Simulation summary

Zr3NiIr2ZnIn2 [Amm2]; DFT-r2SCAN; formation enthalpy: -0.7 eV atom⁻¹
thallium barium thorium sulfide (Tl2BaThS4) [P2/m]; DFT-HSE06; computed band gap E_g: 2.2 eV
Rb2Hg2PdBr8 [C2/m]; r2SCAN+rVV10; elastic stiffness constant C44: 4.0 GPa; elastic stiffness constant C55: 9.3 GPa; elastic stiffness constant C66: 7.5 GPa; elastic stiffness constant C15: 5.1 GPa; elastic stiffness constant C25: 1.3 GPa; elastic stiffness constant C35: 0.4 GPa
strontium copper fluoride (Sr2CuF6) [I4/mmm]; r2SCAN+U; ⟨V_Bader⟩(Sr): 17.0 Å^3; ⟨V_Bader⟩(Cu): 8.1 Å^3; ⟨V_Bader⟩(F): 13.1 Å^3
Cs3LaNb2O8 [P-3m1]; r2SCAN shifted to the HSE06 gap; energy at which direct absorption first reaches 1 per micrometre: 6.00 eV; computed optical absorption onset relative to E_g: 0.09 eV; energy at which direct absorption first reaches 10 per micrometre: 6.40 eV; coefficient of direct absorption for 589 nm light: 0.00 per μm; η_max of an ideal 0.5 μm thick solar cell (direct transitions only): 0.0 %
YbMgCd2 intermetallic [Fm-3m]; DFT-r2SCAN; formation enthalpy: -0.3 eV atom⁻¹
potassium titanium sulfide (KTiS2) [R3m]; DFT-r2SCAN; transport spin polarisation: 100 %
Sc3Zr2Zn3 intermetallic [Immm]; DFT-r2SCAN; average QTAIM charge of Sc: 1.41 e; average QTAIM charge of Zr: 0.02 e; average QTAIM charge of Zn: -1.42 e
LaRuIrP2 [P4/nmm]; DFT-r2SCAN; free-carrier plasma frequency: 3.69 eV; v_F,rms: 5.52 ×10⁵ m/s; ρ·λ: 20.7 ×10⁻¹⁶ Ω m²; min. plasma freq.: 2.17 eV; maximum plasma frequency: 4.25 eV; best-axis ρλ: 15.7 ×10⁻¹⁶ Ω m²
barium copper phosphide (BaCuP) [P63/mmc]; DFT-r2SCAN; interband contribution to ε_2 at 3 eV: 8.3; interband contribution to ε_2 at 5 eV: 6.7
cesium plutonium oxide (Cs2PuO4) [I4/mmm]; DFT-r2SCAN; m_e* (∥ ab): 3.1 m_0
Li2Nb2OsIrGa2 [P-4m2]; DFT-r2SCAN; Ga 4s electron count per atom (filled states): 1.1; Ga 4s-band center vs. E_F (occupied states): -6.94 eV; Ga 4p electron count per atom (filled states): 2.6; Ga 4p-band center vs. E_F (occupied states): -2.77 eV
sodium cobalt zirconium selenide (NaCoZrSe3) [P21/m]; DFT-r2SCAN; electron DOS effective mass: 0.72 m_0; effective density of states in the conduction band at 300 K: 1.5e+19 cm⁻³; E(next same-spin CB) − E(lowest CB): 0.27 eV; hole effective mass m_h*: 2.6 m_0; valence-band density-of-states effective mass: 4.6 m_0; effective density of states in the valence band at 300 K: 2.5e+20 cm⁻³
Ba2CaTaO6 [C2/m]; DFT-r2SCAN; Ba 5p electron count per atom (filled states): 5.9; Ba 5p-band center vs. E_F (occupied states): -10.61 eV; Ta 5d electron count per atom (filled states): 2.4; Ta 5d-band center vs. E_F (occupied states): -3.05 eV; O 2p electron count per atom (filled states): 5.1; O 2p-band center vs. E_F (occupied states): -1.60 eV
MgSn3Te4 [P4/mmm]; r2SCAN+rVV10; principal component of the electric field gradient at the magnesium site: -0.78 ×10²¹ V/m²; EFG asymmetry parameter η at the Mg site: 0.00; absolute value of the nuclear quadrupole coupling constant of magnesium: 3.76 MHz; maximum magnesium nuclear quadrupole resonance (NQR) frequency: 1.13 MHz
TiNbMn intermetallic [Imma]; DFT-r2SCAN; net magnetic moment μ: 0.2 μB/atom
TaNb4Mn5 intermetallic [P4/mmm]; DFT-r2SCAN; shortest Nb–Mn distance: 2.64 Å; shortest Ta–Mn distance: 2.64 Å
K2CuP4O12 [Cc]; DFT-r2SCAN; effective hole mass 14° away from the [101] direction: 41 m_0
Li2CuO2 (lithium cuprate) [Immm]; r2SCAN+U; ⟨V_Bader⟩(Li): 2.9 Å^3; ⟨V_Bader⟩(Cu): 13.1 Å^3; ⟨V_Bader⟩(O): 14.8 Å^3
cubic strontium nickelate; r2SCAN+U; free-carrier plasma frequency: 3.59 eV; v_F,rms: 3.38 ×10⁵ m/s; ρ·λ: 14.7 ×10⁻¹⁶ Ω m²; transport spin polarisation: 100 %
Cd2P2Se6 (cadmium phosphorus triselenide) [C2/m]; r2SCAN+rVV10; formation enthalpy: -0.4 eV atom⁻¹
calcium nickel arsenide (CaNi3As2) [C2/m]; DFT-r2SCAN; density of states at the Fermi energy: 0.63 per eV per atom
LiMnAsO4 (lithium manganese arsenate) [Pnma]; r2SCAN+U; net magnetic moment μ: 0.0 μB/atom
Ba2YPd4Sn3 [P-4m2]; DFT-r2SCAN; real part of the dielectric function at 633 nm: -3.1; imaginary relative permittivity (2nk) at 633 nm: 9.6